At the HSE06 hybrid DFT level, the (11-20) surface of CsAcS2 (R-3m) (6.6 Å film) shows a computed lowest direct bandgap of 2.611 eV.
At the mBEEF level, orthorhombic TiV3N2 (Imma) (remark: doubtful: it includes the strain energy of another functional's geometry) shows an excess enthalpy over a mechanical mixture of P42/mnm Ti2N and P42/mnm V2N of 7.316 meV atom⁻¹.
At the r²SCAN+D3(BJ) level, hexagonal BaPdIn(10-10) (P-62m) (film thickness 13.4 Å) (remark: doubtful: it includes the strain energy of another functional's geometry) shows a γ_surf of 0.78 J/m^2.
According to MS-B86bl, a (100)-oriented film of NbPt6Ni2 (thickness ≈ 11 Å, indices referred to the ordered cell) has a vacuum work function of 5.00 eV.
According to DFT (PBEsol), the neutral N_{i} defect in orthorhombic Hf4IrZn3 (Pmmm) (32-atom cell, μ_i = μ_i(pure element)) has an E_f of -1.90 eV.
At the DFT-LDA level, cubic SrReF6(110) (Fm-3m) (film thickness 9.2 Å) shows a vacuum work function of 3.93 eV.
According to HSE06 hybrid DFT, the (110) surface of Sr2ZnPBi (Cmc21) (8.5 Å film) (remark: doubtful: it includes the strain energy of another functional's geometry) has a γ_surf of 0.68 J/m^2.
At the DFT (PBEsol) level, monoclinic ScBi3S6(010) (P2_1/m) (film thickness 7.7 Å) shows an average nearest-neighbor distance ⟨d_NN⟩ of 2.558 Å, an extent of the slab's atomic coordinates along the surface normal of 6.780 Å and a smallest interatomic separation of 2.414 Å.
At the HSE06 hybrid DFT level, the P_{Ge} defect (site 3 of 5) in orthorhombic SnGe5Si8 (Imm2) (sublattice concentration 1/10) (remark: doubtful: it includes the strain energy of another functional's geometry) shows a substitutional energy of 0.61 eV.
At the DFT (PBEsol) level, monoclinic Cd2Mn3O8 (C2/m) (remark: not the ground state) shows a magnetic moment of 0.69 μ_B/atom.
According to HISS, tetragonal LaRh2P2(100) (P4/nmm) (film thickness 8.3 Å) (remark: doubtful: it includes the strain energy of another functional's geometry) has a γ_surf of 1.12 J/m^2.
According to DFT (PBEsol), the (10-11) surface of Co4Cu (R-3m) (6.4 Å film) has an average nearest-neighbor distance ⟨d_NN⟩ of 2.359 Å, an extent of the slab's atomic coordinates along the surface normal of 5.562 Å and a smallest interatomic separation of 2.315 Å.